DFT results

Calculations on BeTe (beryllium telluride) (P63mc) with a model fitted to full electron-phonon transport (PBEsol, on bands fitted to HSE06's, with spin-orbit coupling) yield a best power factor with holes, as a mean over directions, by a model fitted to full matrix elements of 20 μW/(cm K²).
Calculations on α-germanium monosulfide with a model fitted to full electron-phonon transport (PBEsol, on bands fitted to HSE06's) yield a best power factor with holes, as a mean over directions, by a model fitted to full matrix elements of 2.5 μW/(cm K²).
With a model fitted to full electron-phonon transport (PBEsol, on bands fitted to HSE06's), we obtain for rhombohedral boron nitride (carriers: holes) (remark: not converged) a best power factor with holes, as a mean over directions, by a model fitted to full matrix elements of 160 μW/(cm K²).
Calculations on Ga2ZnSiSb4 (I-42m) (carriers: both) with a model fitted to full electron-phonon transport (PBEsol, on bands fitted to HSE06's, with spin-orbit coupling) yield a best power factor with holes, as a mean over directions, by a model fitted to full matrix elements of 42 μW/(cm K²).
Calculations on GaP (gallium phosphide) (carriers: holes) with a model fitted to full electron-phonon transport (PBEsol, on bands fitted to HSE06's, with spin-orbit coupling) yield a best power factor with holes, as a mean over directions, by a model fitted to full matrix elements of 25 μW/(cm K²).
Calculations on BeCd2HgTe4 (I-42m) with a model fitted to full electron-phonon transport (PBEsol, on bands fitted to HSE06's, with spin-orbit coupling) yield a best power factor with holes, as a mean over directions, by a model fitted to full matrix elements of 15 μW/(cm K²).
With a model fitted to full electron-phonon transport (PBEsol, on bands fitted to HSE06's), we obtain for pyrite-type tin dioxide (Pa-3) a best power factor with holes, as a mean over directions, by a model fitted to full matrix elements of 9.9 μW/(cm K²).
Calculations on AuSrBaSb (P4/nmm) (carriers: holes) with a model fitted to full electron-phonon transport (PBEsol, on bands fitted to HSE06's, with spin-orbit coupling) yield a best power factor with holes, as a mean over directions, by a model fitted to full matrix elements of 23 μW/(cm K²).
Calculations on Zn3CdSe4 (P-43m) with a model fitted to full electron-phonon transport (PBEsol, on bands fitted to HSE06's, with spin-orbit coupling) yield a best power factor with holes, as a mean over directions, by a model fitted to full matrix elements of 9.2 μW/(cm K²).
With a model fitted to full electron-phonon transport (PBEsol, on bands fitted to HSE06's, with spin-orbit coupling), we obtain for Hf2CO2 (P-3m1) (carriers: both) a best power factor with holes, as a mean over directions, by a model fitted to full matrix elements of 22 μW/(cm K²).
With a model fitted to full electron-phonon transport (PBEsol, on bands fitted to HSE06's, with spin-orbit coupling), we obtain for InIrTaLi (F-43m) (carriers: holes) a best power factor with holes, as a mean over directions, by a model fitted to full matrix elements of 50 μW/(cm K²).
Calculations on AgAlTe2 (silver aluminum telluride) (P-4m2) (carriers: holes) with a model fitted to full electron-phonon transport (PBEsol, on bands fitted to HSE06's, with spin-orbit coupling) yield a best power factor with holes, as a mean over directions, by a model fitted to full matrix elements of 9.6 μW/(cm K²).
With a model fitted to full electron-phonon transport (PBEsol, on bands fitted to HSE06's, with spin-orbit coupling), we obtain for wurtzite GeSi (carriers: holes) a best power factor with holes, as a mean over directions, by a model fitted to full matrix elements of 43 μW/(cm K²).
With a model fitted to full electron-phonon transport (PBEsol, on bands fitted to HSE06's, with spin-orbit coupling), we obtain for half-Heusler IrZrSb (carriers: holes) a best power factor with holes, as a mean over directions, by a model fitted to full matrix elements of 21 μW/(cm K²).
With a model fitted to full electron-phonon transport (PBEsol, on bands fitted to HSE06's, with spin-orbit coupling), we obtain for Ga2Si2As2TeSe (P3m1) (carriers: holes) a best power factor with holes, as a mean over directions, by a model fitted to full matrix elements of 7.7 μW/(cm K²).
Calculations on Zn5OS4 (I-4) (carriers: holes) with a model fitted to full electron-phonon transport (PBEsol, on bands fitted to HSE06's, with spin-orbit coupling) yield a best power factor with holes, as a mean over directions, by a model fitted to full matrix elements of 11 μW/(cm K²).
With a model fitted to full electron-phonon transport (PBEsol, on bands fitted to HSE06's, with spin-orbit coupling), we obtain for Ca4SbBr5 (Cmmm) (carriers: holes) a best power factor with holes, as a mean over directions, by a model fitted to full matrix elements of 2.6 μW/(cm K²).
With a model fitted to full electron-phonon transport (PBEsol, on bands fitted to HSE06's, with spin-orbit coupling), we obtain for wurtzite BAs (P63mc) (carriers: holes) a best power factor with holes, as a mean over directions, by a model fitted to full matrix elements of 100 μW/(cm K²).
With a model fitted to full electron-phonon transport (PBEsol, on bands fitted to HSE06's, with spin-orbit coupling), we obtain for PdO2 (Pnnm) a best power factor with holes, as a mean over directions, by a model fitted to full matrix elements of 65 μW/(cm K²).
With a model fitted to full electron-phonon transport (PBEsol, on bands fitted to HSE06's, with spin-orbit coupling), we obtain for NbAuCu2Te4 (P-42m) (carriers: holes) a best power factor with holes, as a mean over directions, by a model fitted to full matrix elements of 34 μW/(cm K²).
With a model fitted to full electron-phonon transport (PBEsol, on bands fitted to HSE06's), we obtain for 2H-gallium(II) sulfide a best power factor with holes, as a mean over directions, by a model fitted to full matrix elements of 7.3 μW/(cm K²).
Calculations on LaTlS2 (R-3m) (carriers: holes) with a model fitted to full electron-phonon transport (PBEsol, on bands fitted to HSE06's) yield a best power factor with holes, as a mean over directions, by a model fitted to full matrix elements of 2.6 μW/(cm K²).
With a model fitted to full electron-phonon transport (PBEsol, on bands fitted to HSE06's, with spin-orbit coupling), we obtain for GaN (gallium nitride) (carriers: holes) a best power factor with holes, as a mean over directions, by a model fitted to full matrix elements of 29 μW/(cm K²).
With a model fitted to full electron-phonon transport (PBEsol, on bands fitted to HSE06's, with spin-orbit coupling), we obtain for InAlSb2 (I-42d) (carriers: holes) a best power factor with holes, as a mean over directions, by a model fitted to full matrix elements of 28 μW/(cm K²).
Calculations on CdBe5Se6 (R3) with a model fitted to full electron-phonon transport (PBEsol, on bands fitted to HSE06's, with spin-orbit coupling) yield a best power factor with holes, as a mean over directions, by a model fitted to full matrix elements of 8.8 μW/(cm K²).
Calculations on chalcopyrite BeCN2 (carriers: holes) with a model fitted to full electron-phonon transport (PBEsol, on bands fitted to HSE06's) yield a best power factor with holes, as a mean over directions, by a model fitted to full matrix elements of 66 μW/(cm K²).
Calculations on hexagonal diamond Si (P63/mmc) (carriers: holes) with a model fitted to full electron-phonon transport (PBEsol, on bands fitted to HSE06's, with spin-orbit coupling) yield a best power factor with holes, as a mean over directions, by a model fitted to full matrix elements of 35 μW/(cm K²).
Calculations on ZnTe (F-43m) (carriers: holes) with a model fitted to full electron-phonon transport (PBEsol, on bands fitted to HSE06's, with spin-orbit coupling) yield a best power factor with holes, as a mean over directions, by a model fitted to full matrix elements of 14 μW/(cm K²).
Calculations on Cd2GeSiP4 (I-4) (carriers: holes) with a model fitted to full electron-phonon transport (PBEsol, on bands fitted to HSE06's, with spin-orbit coupling) yield a best power factor with holes, as a mean over directions, by a model fitted to full matrix elements of 13 μW/(cm K²).
Calculations on Be3ZnSe4 (P-43m) (carriers: holes) with a model fitted to full electron-phonon transport (PBEsol, on bands fitted to HSE06's, with spin-orbit coupling) yield a best power factor with holes, as a mean over directions, by a model fitted to full matrix elements of 15 μW/(cm K²).
Calculations on ZrPtSi (F-43m) (carriers: holes) with a model fitted to full electron-phonon transport (PBEsol, on bands fitted to HSE06's, with spin-orbit coupling) yield a best power factor with holes, as a mean over directions, by a model fitted to full matrix elements of 24 μW/(cm K²).
With a model fitted to full electron-phonon transport (PBEsol, on bands fitted to HSE06's, with spin-orbit coupling), we obtain for InTe (indium monotelluride) (Pnnm) (carriers: holes) a best power factor with holes, as a mean over directions, by a model fitted to full matrix elements of 16 μW/(cm K²).